Simulation summary

r2SCAN gives Al1 Bi1 In1 Sb1 (Pmm2) a formation energy of -0.14 eV/atom. PBEsol gives Cd1 Hg1 Se2 (Pmc2_1) a formation energy of -0.38 eV/atom. optPBE-vdW gives Pt2NiAl (P4/mmm) a formation energy of -0.66 eV/atom. r2SCAN gives Ac1 As2 N2 P1 Zn2 (Fmm2) a formation energy of -0.48 eV/atom. r2SCAN predicts that Ca1 La2 Rh1 Sr1 (P4/mmm) has a formation energy of -0.32 eV/atom. r2SCAN+D3(BJ) gives B1 Cd2 Cl2 Cs1 O3 (R32) a formation energy of -1.88 eV/atom. r2SCAN gives Au4 Ca1 Sb4 Sr3 (Fmm2) a formation energy of -0.95 eV/atom. PET-OMat-S (machine-learned potential) gives In1 Mg1 Y1 Zn2 (I-4m2) a formation energy of -0.30 eV/atom. PBEsol predicts that Ag1 In1 Pt2 (P4/mmm) has a formation energy of -0.32 eV/atom. LDA predicts that Br2 Se2 Zr1 (C2/m) (remark: doubtful: it includes the strain energy of another functional's geometry) has a formation energy of -1.31 eV/atom. PBEsol gives Ag1 La2 Li1 O2 Se2 (P-4m2) a formation energy of -2.26 eV/atom. MACE-MPA-0 (machine-learned potential) gives Ag2 Cu1 Si1 (P4/mmm) a formation energy of 0.23 eV/atom. SevenNet-0 (machine-learned potential) gives ScTi2PdN (I4/mcm) a formation energy of -1.07 eV/atom. LDA predicts that InAl2CNO (R-3m) has a formation energy of -1.08 eV/atom. PBEsol gives RbK2ScCl6 (R-3) a formation energy of -2.11 eV/atom. r2SCAN gives Co1 Cr1 Ta2 (Fm-3m) a formation energy of -0.07 eV/atom.